Relaxed structures from a DFT study of a Si vacancy near the interface of nitrided SiO2 on Si(110)

They can include metastable forms and reference structures, such as a clean host or a free molecule. Learned potentials proposed many of the starting structures, and made any amorphous part.

A periodic cell (H8N16O136Si309, charge +2), relaxed in HSE06:
469
Lattice="10.8886 11.5491 0 -10.8886 11.5491 0 -0.726 -0.4287 31.4864" pbc="T T T"
Si 1.329 7.78 0.558
Si 1.338 19.328 0.554
Si 2.539 5.655 0.699
Si 2.544 17.2 0.699
Si -4.202 7.495 0.945
Si 6.685 7.497 0.945
Si -8.069 9.538 0.897
Si 2.813 9.535 0.908
Si -4.35 11.33 0.94
Si 6.546 11.328 0.946
Si -3.153 13.318 0.875
Si 7.74 13.319 0.881
Si -2.916 5.516 0.951
Si -9.624 11.356 0.995
Si 1.262 11.356 1.005
Si -2.921 17.067 0.955
Si 1.091 3.864 1.093
Si -2.921 9.454 1.062
Si 7.975 9.452 1.055
Si -8.521 13.446 1.066
Si 2.362 13.447 1.079
Si 1.087 15.416 1.096
Si -4.382 15.254 1.176
Si 6.51 15.253 1.179
Si -0.098 7.618 2.623
Si -0.097 19.167 2.614
Si -1.562 1.78 2.703
Si -1.567 13.33 2.701
Si 3.84 17.264 2.745
Si -1.524 5.716 2.829
Si 3.838 5.716 2.751
Si -1.526 17.267 2.827
Si -0.275 3.752 2.937
Si -5.576 7.54 2.863
Si 5.308 7.543 2.861
Si -6.914 9.475 2.908
Si -1.515 9.499 2.924
Si 3.97 9.476 2.917
Si -5.662 11.429 2.887
Si -0.151 11.425 2.894
Si 5.225 11.43 2.887
Si 10.741 11.424 2.885
Si -7.086 13.325 2.945
Si -0.28 15.301 2.938
Si -1.512 21.047 2.917
Si 3.802 13.327 2.953
Si -5.779 15.292 2.994
Si 5.112 15.293 2.997
Si 2.499 5.674 4.704
Si 1.149 7.59 4.668
Si -2.903 13.36 4.68
Si 7.988 13.359 4.679
Si 2.497 17.222 4.689
Si 1.148 19.139 4.656
Si 1.162 3.728 4.792
Si -2.897 5.684 4.758
Si -4.26 7.579 4.797
Si 6.624 7.58 4.793
Si -8.367 9.491 4.756
Si -2.9 9.499 4.819
Si 2.519 9.494 4.767
Si 7.984 9.501 4.807
Si -9.723 11.423 4.823
Si -4.249 11.438 4.766
Si 1.163 11.425 4.831
Si 6.637 11.441 4.765
Si -4.265 15.297 4.783
Si 1.157 15.277 4.793
Si 6.626 15.296 4.786
Si -2.901 17.234 4.754
Si -8.386 13.344 4.867
Si 2.5 13.347 4.873
Si -1.554 1.814 6.636
Si 3.882 5.659 6.647
Si -0.192 7.586 6.638
Si -1.559 13.363 6.639
Si 3.884 17.207 6.622
Si -0.199 19.136 6.621
Si -0.191 3.736 6.7
Si -1.545 5.66 6.687
Si -5.644 7.581 6.688
Si 5.241 7.583 6.685
Si -6.995 9.507 6.674
Si -1.555 9.502 6.738
Si 3.89 9.51 6.685
Si -5.622 11.426 6.691
Si -0.21 11.429 6.725
Si 5.261 11.431 6.69
Si 10.679 11.427 6.714
Si -6.971 13.359 6.732
Si 3.911 13.363 6.74
Si -5.622 15.294 6.7
Si -0.198 15.286 6.7
Si 5.267 15.294 6.7
Si -1.551 17.21 6.68
Si -1.561 21.052 6.723
Si 1.189 3.731 8.599
Si -2.906 5.664 8.612
Si 2.537 5.661 8.599
Si -4.279 7.579 8.609
Si 1.176 7.584 8.578
Si 6.601 7.579 8.603
Si -8.358 9.509 8.591
Si 2.529 9.515 8.605
Si 7.961 9.503 8.632
Si -9.709 11.437 8.61
Si -4.269 11.424 8.626
Si 1.173 11.439 8.626
Si 6.613 11.434 8.624
Si -8.34 13.352 8.641
Si -2.918 13.356 8.576
Si 2.539 13.36 8.648
Si 7.972 13.361 8.57
Si -4.27 15.289 8.61
Si 1.177 15.282 8.601
Si 6.62 15.292 8.613
Si -2.913 17.214 8.606
Si 2.531 17.209 8.555
Si 1.171 19.134 8.553
Si -2.914 9.497 8.652
Si -1.539 1.811 10.491
Si -0.177 3.738 10.501
Si -1.537 5.665 10.535
Si -5.642 7.582 10.517
Si -0.17 7.584 10.529
Si 5.235 7.588 10.511
Si -7.001 9.503 10.516
Si 3.882 9.515 10.535
Si -11.073 11.435 10.518
Si -0.186 11.431 10.54
Si -1.543 13.353 10.497
Si -5.64 15.285 10.517
Si -0.187 15.281 10.507
Si 5.249 15.291 10.518
Si -1.542 17.211 10.522
Si 3.882 17.211 10.487
Si -0.183 19.137 10.496
Si -1.541 21.063 10.53
Si 3.885 5.657 10.551
Si -1.537 9.502 10.568
Si -5.619 11.409 10.566
Si 5.248 11.437 10.555
Si -6.972 13.343 10.558
Si 3.894 13.363 10.572
Si 1.211 3.723 12.398
Si -4.27 7.598 12.429
Si 6.634 7.609 12.387
Si -8.355 9.504 12.44
Si 7.985 9.522 12.446
Si -9.714 11.424 12.435
Si -2.917 13.344 12.41
Si 7.961 13.36 12.393
Si -4.256 15.273 12.399
Si 1.16 15.277 12.428
Si 6.62 15.291 12.422
Si -2.919 17.22 12.437
Si 2.519 17.211 12.405
Si 1.157 19.134 12.438
Si -2.912 5.678 12.453
Si 2.546 5.673 12.517
Si 1.185 7.586 12.472
Si -2.861 9.479 12.518
Si 2.533 9.523 12.469
Si -4.239 11.407 12.496
Si 1.162 11.441 12.468
Si 6.612 11.433 12.489
Si -8.341 13.329 12.473
Si 2.531 13.353 12.494
Si -0.29 3.739 14.188
Si -1.608 1.743 14.342
Si -5.62 7.61 14.342
Si 5.319 7.646 14.31
Si -6.964 9.543 14.342
Si -11.103 11.408 14.328
Si -5.613 15.267 14.299
Si -0.273 15.265 14.288
Si 5.227 15.272 14.304
Si 3.922 17.22 14.289
Si -1.566 5.693 14.398
Si 4.006 5.679 14.403
Si 3.915 9.543 14.378
Si -0.226 11.444 14.368
Si -6.956 13.328 14.385
Si -1.625 13.34 14.362
Si 3.888 13.336 14.431
Si -1.592 17.207 14.382
Si -0.212 19.129 14.371
Si -1.568 21.051 14.379
Si -0.071 7.528 14.47
Si -1.476 9.467 14.459
Si -5.563 11.417 14.459
Si 5.29 11.437 14.46
Si 0.865 3.329 16.093
Si 1.129 15.28 16.128
Si 2.503 17.174 16.133
Si -4.205 7.65 16.225
Si 6.693 7.654 16.222
Si -8.327 9.557 16.241
Si -4.363 15.262 16.247
Si 6.571 15.259 16.199
Si 1.274 19.157 16.197
Si -2.984 5.655 16.287
Si 1.477 7.478 16.335
Si 2.514 9.595 16.272
Si -9.842 11.374 16.291
Si 1.059 11.44 16.317
Si -8.416 13.265 16.25
Si 7.912 13.346 16.258
Si -2.971 13.367 16.315
Si 2.43 13.362 16.3
Si -3.002 17.195 16.291
Si -2.783 9.51 16.424
Si 8.072 9.54 16.377
Si -4.254 11.378 16.471
Si 6.593 11.386 16.464
Si 3.466 6.117 16.668
O 3.665 4.786 17.671
Si 4.987 7.612 17.776
Si -0.253 3.765 18.041
Si -1.451 5.756 18.041
Si -5.671 7.567 18
Si -5.975 15.272 17.97
Si -0.154 15.335 18.044
Si 3.922 17.198 17.953
Si -1.447 17.259 18.023
Si 5.221 15.276 18.092
Si 0.004 19.069 18.125
Si -1.639 1.844 18.16
Si 0.074 7.501 18.156
Si -7.108 9.378 18.239
Si -7.212 13.241 18.232
Si -1.57 13.444 18.186
Si 3.731 13.36 18.243
Si -0.28 -0.056 18.272
Si 3.755 9.489 18.255
Si -5.797 11.425 18.327
Si -0.265 11.503 18.304
Si -1.405 20.953 18.295
Si -1.373 9.382 18.372
Si 5.084 11.503 18.361
O 0.867 3.956 19.24
O -5.004 15.718 19.241
O 5.331 7.074 19.306
O 0.917 15.568 19.286
O 6.322 15.558 19.316
H -2.475 1.931 19.389
O -8.163 8.923 19.435
H -2.418 13.53 19.408
O 3.193 17.394 19.415
O -4.949 7.475 19.468
O 2.803 8.862 19.49
O -10.254 11.795 19.6
O 0.707 11.811 19.592
O -1.831 17.454 19.633
O -2.308 20.682 19.647
O -1.793 5.94 19.666
O -2.232 9.016 19.733
N 0.717 7.045 19.783
N 0.619 18.67 19.753
O -5.282 11.972 19.852
O 5.613 11.983 19.893
N -7.787 12.868 19.881
N 3.14 12.98 19.898
Si 1.838 19.627 20.526
Si 1.834 8.098 20.55
Si -9.288 12.559 20.629
Si 1.627 12.643 20.619
Si -0.607 6.34 20.727
Si -0.658 17.911 20.691
Si 0.943 3.897 20.849
Si -6.337 12.776 20.83
Si 4.588 12.862 20.85
Si -5.058 15.534 20.848
Si 5.729 7.114 20.858
Si 1.021 15.511 20.908
Si 5.983 15.593 20.909
Si -4.975 7.14 21.043
Si 3.437 17.246 21.013
O -6.081 14.352 21.145
O 4.92 14.417 21.122
O -3.617 18.891 21.077
Si -2.471 20.039 21.124
O 2.463 4.469 21.214
O 0.859 13.936 21.246
O 0.889 2.349 21.255
N -5.708 5.557 21.31
Si -2.349 8.464 21.258
O 1.109 9.261 21.4
O 2.486 16.002 21.43
N -5.803 17.068 21.413
O 1.078 20.772 21.394
Si 3.418 5.672 21.485
O -3.456 7.316 21.492
O -3.663 15.056 21.516
N -0.252 4.875 21.584
N -0.247 16.485 21.579
O -1.221 19.133 21.611
O -3.577 3.547 21.706
O -1.044 7.58 21.674
O 5.089 8.322 21.733
N 2.828 18.729 21.667
N 2.792 7.187 21.773
O -5.735 8.302 21.876
O -8.982 11.658 21.91
O 1.937 11.715 21.892
O 8.092 9.725 22.087
O -2.604 9.773 22.139
O -6.261 12.133 22.295
O 4.634 12.231 22.327
O 8.202 12.433 22.307
O -2.678 12.464 22.251
Si -9.203 10.196 22.525
Si 1.699 10.274 22.517
Si -3.148 13.98 22.671
Si -7.079 8.137 22.76
Si 3.856 8.241 22.772
Si 7.785 13.953 22.784
O -7.797 9.559 23
O 3.116 9.635 22.987
Si -2.843 11.047 23.083
Si 7.98 10.988 23.078
Si -0.924 16.085 23.126
Si -0.911 4.492 23.165
O -1.811 14.707 23.23
O -1.716 3.075 23.33
O -1.941 5.637 23.634
O -4.468 13.669 23.619
O -1.936 17.242 23.621
O -10.203 10.343 23.74
O 0.709 10.395 23.739
O 6.494 11.04 23.727
O -4.338 11.065 23.711
Si -5.398 12.292 23.662
Si 5.484 12.313 23.707
O 6.471 13.645 23.739
O 0.461 4.496 24.038
O 0.408 15.995 24.05
O -6.67 7.587 24.225
O 4.299 7.67 24.2
O 9.044 10.758 24.256
O -1.801 10.901 24.293
O -4.171 6.818 24.52
O -4.151 18.381 24.515
Si -0.347 10.616 24.916
O -6.47 12.219 24.874
O 4.399 12.215 24.907
Si -0.383 22.105 24.899
Si -2.766 6.129 24.953
Si -2.752 17.674 24.956
Si -5.591 6.985 25.28
Si 5.333 7.016 25.289
Si 0.888 5.169 25.446
O 0.759 6.802 25.425
Si 0.879 16.689 25.43
O 0.74 18.324 25.405
O 4.71 5.591 25.645
O -0.027 0.354 25.724
O -6.139 5.542 25.689
O -1.871 7.255 25.677
O -1.883 18.773 25.741
O 2.359 4.611 25.827
H -3.041 4.987 25.831
O -0.272 9.282 25.829
O 0.041 11.932 25.769
O 2.35 16.144 25.828
H -3.056 16.504 25.788
O -0.283 20.801 25.851
Si -0.41 7.705 26.166
Si -0.404 19.221 26.18
O 4.98 10.132 26.337
O -5.876 10.164 26.332
Si -6.751 11.495 26.304
Si 4.128 11.482 26.331
O -0.273 4.708 26.468
O -0.275 16.249 26.475
Si 3.789 4.72 26.622
Si 3.783 16.233 26.621
O -5.368 7.757 26.694
O 5.547 7.751 26.714
O -8.268 11.039 26.701
O 2.609 11.039 26.731
O -6.219 14.924 26.847
O 4.635 14.866 26.846
Si -0.457 0.764 27.23
Si -0.442 12.323 27.264
Si -5.27 9.18 27.447
O -1.923 11.669 27.394
O 8.947 11.68 27.402
O -0.461 2.345 27.479
Si 5.615 9.181 27.466
O -6.213 12.439 27.48
O 4.696 12.394 27.518
O -0.462 13.899 27.523
O -3.741 9.642 27.689
O 7.136 9.659 27.696
Si -0.211 3.891 27.848
O -0.312 7.463 27.759
O -0.273 18.979 27.77
Si -0.215 15.452 27.863
O 3.514 5.367 28.078
Si -8.987 10.714 28.136
Si -6.043 13.902 28.099
Si 4.841 13.873 28.112
O 3.521 16.879 28.082
Si 1.893 10.711 28.166
O -10.273 11.671 28.261
O 0.613 11.673 28.31
O -9.405 9.176 28.399
O 1.472 9.171 28.41
Si -2.692 10.647 28.382
Si 8.194 10.651 28.392
O 1.244 4.144 28.482
O 1.233 15.711 28.505
O -1.306 4.506 28.861
O -6.096 9.205 28.866
O 4.789 9.193 28.881
O -1.318 16.067 28.869
Si 0.659 7.877 28.983
O -4.688 13.846 28.976
O 6.202 13.84 28.984
Si 0.691 19.423 28.985
Si 2.279 5.209 29.132
O -1.551 9.733 29.06
O -7.243 14.314 29.079
O 3.641 14.283 29.093
Si 2.292 16.758 29.14
O -1.55 21.276 29.051
O 1.7 6.693 29.267
O -7.927 11.038 29.333
O 1.749 18.257 29.285
O 2.957 11.026 29.359
O 7.433 11.545 29.497
O -3.463 11.551 29.473
O -2.293 2.38 29.831
O -2.297 13.933 29.834
Si -3.647 13.078 29.987
Si 7.245 13.077 29.994
Si -6.9 9.991 30.054
Si 3.988 9.981 30.073
Si -1.767 3.84 30.26
Si -1.773 15.394 30.264
N -0.119 8.029 30.526
H -8.163 12.538 30.512
H 2.727 12.531 30.533
N -0.104 19.577 30.52
Si -1.221 9.349 30.587
Si -7.454 14.673 30.64
Si 3.437 14.663 30.649
Si -1.213 20.891 30.578
N 2.629 4.657 30.717
N 2.637 16.198 30.724
O -2.821 4.8 31.018
O -7.784 9.058 31.049
O 4.979 10.845 31.002
O -5.913 10.851 30.994
O -2.83 16.352 31.021
O 3.108 9.045 31.067
O -0.499 3.549 31.19
H -5.801 7.112 31.225
H 5.09 7.112 31.222
N -8.249 13.29 31.189
N 2.642 13.283 31.208
O -0.506 15.103 31.195
O -2.609 8.948 31.278
O -0.559 10.663 31.276
O -6.015 14.926 31.303
O 4.88 14.916 31.305
O -2.6 20.489 31.273
O -0.554 22.209 31.263

A periodic cell (H8N16O136Si309, charge +1, net moment 1 μB), relaxed in HSE06:
469
Lattice="10.8886 11.5491 0 -10.8886 11.5491 0 -0.726 -0.4287 31.4864" pbc="T T T"
Si 1.327 7.78 0.559
Si 1.336 19.329 0.554
Si 2.538 5.655 0.701
Si 2.542 17.201 0.7
Si -4.202 7.495 0.946
Si 6.685 7.497 0.946
Si -8.07 9.539 0.897
Si 2.812 9.536 0.908
Si -4.352 11.33 0.941
Si 6.543 11.328 0.946
Si -3.154 13.318 0.875
Si 7.738 13.319 0.882
Si -2.916 5.516 0.954
Si -9.625 11.357 0.996
Si 1.261 11.357 1.006
Si -2.921 17.066 0.955
Si 1.09 3.864 1.095
Si -2.922 9.454 1.062
Si 7.975 9.452 1.056
Si -8.52 13.447 1.069
Si 2.363 13.447 1.081
Si 1.085 15.416 1.096
Si -4.384 15.254 1.176
Si 6.508 15.254 1.179
Si -0.1 7.618 2.625
Si -0.097 19.168 2.615
Si -1.564 1.78 2.703
Si -1.569 13.33 2.702
Si 3.839 17.264 2.746
Si -1.526 5.716 2.831
Si 3.836 5.716 2.753
Si -1.527 17.267 2.828
Si -0.275 3.752 2.939
Si -5.577 7.54 2.864
Si 5.308 7.542 2.862
Si -6.916 9.475 2.908
Si -1.516 9.499 2.925
Si 3.968 9.476 2.918
Si -5.663 11.429 2.888
Si -0.152 11.425 2.895
Si 5.224 11.429 2.888
Si 10.74 11.424 2.886
Si -7.086 13.325 2.948
Si -0.281 15.301 2.938
Si -1.513 21.048 2.918
Si 3.801 13.326 2.954
Si -5.78 15.292 2.995
Si 5.111 15.292 2.997
Si 2.499 5.674 4.708
Si 1.147 7.59 4.67
Si -2.905 13.36 4.681
Si 7.987 13.359 4.68
Si 2.497 17.222 4.691
Si 1.147 19.139 4.658
Si 1.16 3.728 4.795
Si -2.899 5.683 4.761
Si -4.262 7.579 4.798
Si 6.622 7.58 4.795
Si -8.368 9.491 4.758
Si -2.902 9.499 4.82
Si 2.518 9.493 4.768
Si 7.983 9.501 4.809
Si -9.724 11.423 4.824
Si -4.25 11.438 4.768
Si 1.161 11.425 4.833
Si 6.636 11.44 4.766
Si -4.267 15.298 4.785
Si 1.156 15.277 4.794
Si 6.625 15.296 4.787
Si -2.903 17.235 4.756
Si -8.387 13.344 4.87
Si 2.499 13.346 4.875
Si -1.556 1.814 6.637
Si -0.194 7.585 6.641
Si -1.561 13.362 6.641
Si 3.883 17.207 6.623
Si -0.2 19.137 6.623
Si -0.191 3.735 6.705
Si -1.547 5.659 6.689
Si 3.88 5.658 6.652
Si -5.644 7.581 6.69
Si 5.239 7.583 6.688
Si -6.997 9.507 6.676
Si -1.557 9.501 6.74
Si 3.888 9.509 6.687
Si -5.623 11.427 6.694
Si -0.211 11.429 6.727
Si 5.26 11.431 6.692
Si 10.679 11.427 6.717
Si -6.974 13.359 6.738
Si 3.91 13.362 6.742
Si -5.623 15.294 6.702
Si -0.199 15.286 6.702
Si 5.266 15.293 6.703
Si -1.553 17.211 6.683
Si -1.563 21.053 6.725
Si 1.185 3.729 8.608
Si -2.907 5.664 8.616
Si 2.535 5.659 8.605
Si -4.28 7.578 8.611
Si 1.173 7.581 8.581
Si 6.599 7.579 8.607
Si -8.359 9.51 8.593
Si 2.525 9.512 8.607
Si 7.961 9.503 8.635
Si -9.711 11.438 8.614
Si -4.272 11.424 8.63
Si 1.171 11.438 8.628
Si 6.61 11.433 8.626
Si -8.34 13.353 8.649
Si -2.92 13.357 8.579
Si 2.538 13.359 8.65
Si 7.972 13.36 8.573
Si -4.273 15.29 8.614
Si 1.176 15.282 8.602
Si 6.619 15.291 8.615
Si -2.915 17.214 8.608
Si 2.53 17.21 8.557
Si 1.17 19.134 8.556
Si -2.916 9.497 8.656
Si -1.543 1.811 10.494
Si -0.176 3.734 10.514
Si -1.537 5.661 10.538
Si -5.643 7.583 10.52
Si -0.171 7.58 10.534
Si 5.232 7.585 10.515
Si -7.003 9.504 10.519
Si 3.877 9.512 10.535
Si -11.072 11.438 10.523
Si -0.187 11.431 10.542
Si -1.546 13.353 10.5
Si -5.644 15.284 10.52
Si -0.188 15.281 10.508
Si 5.249 15.29 10.521
Si -1.544 17.212 10.525
Si 3.882 17.211 10.488
Si -0.185 19.138 10.499
Si -1.54 21.066 10.533
Si 3.88 5.656 10.561
Si -1.537 9.5 10.57
Si -5.622 11.413 10.57
Si 5.243 11.432 10.556
Si -6.98 13.344 10.572
Si 3.893 13.361 10.572
Si 1.183 3.725 12.43
Si -4.266 7.592 12.429
Si 6.634 7.612 12.389
Si -8.358 9.512 12.443
Si 7.985 9.523 12.449
Si -9.717 11.432 12.444
Si -2.922 13.345 12.411
Si 7.962 13.351 12.399
Si -4.263 15.274 12.405
Si 1.161 15.277 12.428
Si 6.625 15.285 12.42
Si -2.923 17.219 12.437
Si 2.518 17.213 12.405
Si 1.158 19.138 12.439
Si -2.908 5.672 12.458
Si 2.538 5.661 12.526
Si 1.186 7.582 12.477
Si -2.864 9.479 12.519
Si 2.533 9.52 12.472
Si -4.243 11.406 12.5
Si 1.163 11.44 12.469
Si 6.609 11.434 12.483
Si -8.345 13.342 12.491
Si 2.531 13.352 12.495
Si -1.599 1.769 14.33
Si -0.261 3.711 14.267
Si -5.62 7.612 14.34
Si 5.316 7.639 14.31
Si -6.964 9.543 14.343
Si -11.108 11.42 14.336
Si -5.626 15.261 14.3
Si -0.275 15.266 14.287
Si 5.234 15.272 14.305
Si 3.927 17.218 14.286
Si -1.547 5.665 14.39
Si 3.999 5.679 14.412
Si 3.919 9.544 14.381
Si -0.229 11.442 14.366
Si -6.975 13.327 14.421
Si -1.626 13.339 14.36
Si 3.894 13.337 14.429
Si -1.593 17.211 14.38
Si -0.214 19.134 14.371
Si -1.565 21.06 14.38
Si -0.077 7.518 14.469
Si -1.475 9.461 14.458
Si -5.572 11.424 14.46
Si 5.295 11.437 14.46
Si 1.135 3.694 16.091
Si 1.132 15.28 16.123
Si 2.503 17.175 16.127
Si -4.202 7.645 16.219
Si 6.685 7.656 16.224
Si -8.337 9.563 16.233
Si -4.362 15.264 16.24
Si 6.587 15.261 16.195
Si 1.279 19.158 16.193
Si -2.971 5.661 16.28
Si 1.475 7.48 16.329
Si 2.51 9.596 16.269
Si -9.814 11.398 16.282
Si 1.06 11.442 16.313
Si -8.475 13.325 16.257
Si -2.975 13.367 16.309
Si 2.431 13.362 16.294
Si 7.936 13.352 16.256
Si -3.006 17.198 16.287
Si -2.787 9.511 16.419
Si 8.069 9.539 16.376
Si -4.256 11.377 16.467
Si 6.607 11.399 16.463
Si 3.431 6.089 16.67
O 3.701 4.803 17.717
Si 4.963 7.596 17.762
Si 3.925 17.198 17.945
Si -0.172 3.798 17.975
Si -1.44 5.736 18.036
Si -5.673 7.571 17.991
Si -5.955 15.267 17.979
Si -0.155 15.339 18.035
Si -1.446 17.265 18.015
Si -1.568 1.893 18.126
Si 0.065 7.498 18.145
Si 5.225 15.277 18.08
Si 0.001 19.077 18.117
Si -0.264 -0.041 18.25
Si -7.11 9.38 18.227
Si 3.757 9.489 18.246
Si -7.213 13.245 18.206
Si -1.57 13.447 18.177
Si 3.736 13.36 18.235
Si -5.802 11.429 18.32
Si -0.267 11.506 18.297
Si -1.396 20.972 18.287
Si -1.373 9.382 18.365
Si 5.089 11.502 18.353
O 0.881 3.99 19.247
O -4.968 15.712 19.243
O 5.319 7.079 19.301
O 0.914 15.57 19.282
O 6.318 15.557 19.312
H -2.397 1.978 19.362
O -8.162 8.925 19.432
H -2.416 13.536 19.401
O 3.194 17.393 19.409
O -4.955 7.478 19.464
O 2.804 8.874 19.492
O -10.247 11.786 19.595
O 0.704 11.814 19.589
O -1.828 17.451 19.629
O -2.294 20.694 19.644
O -1.792 5.936 19.663
O -2.232 9.022 19.73
N 0.618 18.674 19.748
N 0.715 7.051 19.777
O -5.281 11.965 19.849
O 5.613 11.984 19.89
N -7.782 12.877 19.871
N 3.14 12.982 19.893
Si 1.833 8.1 20.541
Si 1.837 19.63 20.518
Si -9.283 12.563 20.613
Si 1.628 12.644 20.612
Si -0.606 6.338 20.718
Si -0.658 17.913 20.685
Si 0.945 3.899 20.845
Si 5.729 7.117 20.846
Si -6.335 12.78 20.816
Si 4.588 12.863 20.843
Si -5.046 15.535 20.846
Si 1.021 15.512 20.902
Si 5.981 15.593 20.903
Si -4.975 7.14 21.036
Si 3.438 17.248 21.005
O -6.068 14.353 21.142
O 4.92 14.416 21.125
O -3.616 18.897 21.057
Si -2.468 20.042 21.113
O 0.887 2.349 21.244
O 2.465 4.463 21.24
Si -2.346 8.462 21.25
O 0.862 13.937 21.244
N -5.709 5.558 21.307
O 1.108 9.258 21.4
O 2.485 16.005 21.426
N -5.798 17.069 21.407
O 1.079 20.771 21.394
Si 3.422 5.67 21.479
O -3.457 7.317 21.488
O -3.654 15.062 21.529
N -0.249 4.878 21.588
N -0.246 16.487 21.577
O -1.224 19.132 21.608
O -3.579 3.551 21.704
O -1.045 7.577 21.669
O 5.097 8.322 21.735
N 2.827 18.731 21.662
N 2.797 7.188 21.764
O -5.732 8.3 21.877
O -8.975 11.663 21.9
O 1.937 11.715 21.887
O 8.089 9.722 22.085
O -2.601 9.769 22.138
O -6.258 12.14 22.287
O 4.635 12.229 22.322
O 8.2 12.434 22.303
O -2.674 12.463 22.252
Si -9.198 10.203 22.515
Si 1.702 10.274 22.51
Si -3.143 13.98 22.674
Si -7.08 8.138 22.753
Si 3.857 8.24 22.762
Si 7.785 13.956 22.777
O -7.796 9.562 22.996
O 3.118 9.635 22.983
Si -2.843 11.044 23.077
Si 7.98 10.988 23.07
Si -0.921 16.084 23.121
Si -0.91 4.493 23.159
O -1.803 14.703 23.236
O -1.719 3.078 23.329
O -1.939 5.638 23.637
O -4.461 13.667 23.623
O -1.935 17.24 23.621
O -10.194 10.355 23.737
O 0.715 10.398 23.737
O 6.496 11.042 23.727
O -4.338 11.063 23.705
Si -5.396 12.292 23.652
Si 5.486 12.314 23.7
O 6.471 13.646 23.735
O 0.456 4.489 24.044
O 0.409 15.997 24.05
O -6.674 7.589 24.223
O 4.298 7.671 24.196
O 9.047 10.758 24.247
O -1.802 10.899 24.291
O -4.172 6.82 24.52
O -4.153 18.379 24.515
Si -0.346 10.615 24.909
O -6.468 12.219 24.869
O 4.4 12.218 24.904
Si -0.379 22.11 24.89
Si -2.767 6.13 24.951
Si -2.752 17.675 24.953
Si -5.594 6.988 25.275
Si 5.33 7.018 25.283
Si 0.884 5.167 25.446
O 0.757 6.801 25.425
Si 0.878 16.692 25.429
O 0.741 18.326 25.406
O 4.705 5.594 25.645
O -0.03 0.357 25.721
O -6.14 5.545 25.689
O -1.874 7.255 25.681
O -1.883 18.778 25.735
O 2.354 4.609 25.832
H -3.045 4.99 25.831
O -0.271 9.281 25.825
O 0.04 11.931 25.766
O 2.349 16.146 25.83
H -3.052 16.508 25.791
O -0.28 20.805 25.844
Si -0.412 7.705 26.164
Si -0.404 19.227 26.175
O 4.98 10.135 26.336
O -5.874 10.166 26.33
Si -6.749 11.497 26.298
Si 4.129 11.485 26.326
O -0.275 4.712 26.473
O -0.274 16.252 26.477
Si 3.786 4.723 26.622
Si 3.782 16.235 26.62
O -5.371 7.758 26.692
O 5.545 7.752 26.71
O -8.266 11.039 26.698
O 2.611 11.04 26.729
O -6.22 14.927 26.848
O 4.635 14.869 26.846
Si -0.458 0.764 27.226
Si -0.443 12.322 27.26
Si -5.271 9.18 27.445
O -1.925 11.67 27.394
O 8.946 11.68 27.401
O -0.461 2.345 27.48
Si 5.613 9.182 27.463
O -6.214 12.441 27.476
O 4.695 12.396 27.516
O -0.464 13.898 27.519
O -3.742 9.641 27.69
O 7.135 9.658 27.697
O -0.313 7.466 27.758
O -0.277 18.987 27.766
Si -0.212 3.891 27.85
Si -0.215 15.451 27.862
O 3.512 5.367 28.08
Si -8.986 10.714 28.132
Si -6.046 13.903 28.098
Si 4.84 13.874 28.111
O 3.52 16.88 28.083
Si 1.893 10.713 28.163
O -10.273 11.669 28.257
O 0.613 11.674 28.306
O -9.402 9.175 28.398
O 1.473 9.173 28.409
Si -2.694 10.648 28.382
Si 8.193 10.652 28.392
O 1.241 4.143 28.486
O 1.233 15.706 28.505
O -1.309 4.504 28.864
O -6.099 9.206 28.863
O 4.786 9.194 28.878
O -1.318 16.066 28.868
Si 0.658 7.878 28.982
O -4.69 13.846 28.976
O 6.201 13.841 28.983
Si 0.688 19.424 28.982
Si 2.278 5.21 29.133
O -1.552 9.735 29.06
O -7.245 14.313 29.079
O 3.641 14.283 29.093
Si 2.29 16.757 29.139
O -1.552 21.278 29.05
O 1.697 6.693 29.266
O -7.927 11.039 29.33
O 1.742 18.255 29.279
O 2.957 11.027 29.357
O 7.43 11.546 29.495
O -3.466 11.551 29.471
O -2.294 2.379 29.832
O -2.3 13.933 29.833
Si -3.65 13.078 29.987
Si 7.242 13.077 29.996
Si -6.902 9.991 30.053
Si 3.987 9.981 30.071
Si -1.768 3.839 30.262
Si -1.773 15.393 30.264
N -0.12 8.03 30.525
H -8.164 12.539 30.513
H 2.727 12.532 30.534
N -0.106 19.578 30.517
Si -1.221 9.35 30.587
Si -7.455 14.674 30.64
Si 3.436 14.664 30.649
Si -1.213 20.893 30.577
N 2.629 4.658 30.718
N 2.636 16.199 30.723
O -2.822 4.799 31.02
O -7.787 9.059 31.047
O 4.978 10.844 31
O -5.914 10.85 30.992
O -2.829 16.352 31.02
O 3.105 9.046 31.064
O -0.499 3.547 31.19
H -5.798 7.112 31.224
H 5.091 7.112 31.222
N -8.25 13.29 31.19
N 2.642 13.285 31.208
O -0.505 15.1 31.193
O -2.61 8.95 31.277
O -0.559 10.665 31.274
O -6.015 14.926 31.301
O 4.88 14.919 31.303
O -2.601 20.49 31.272
O -0.554 22.211 31.262
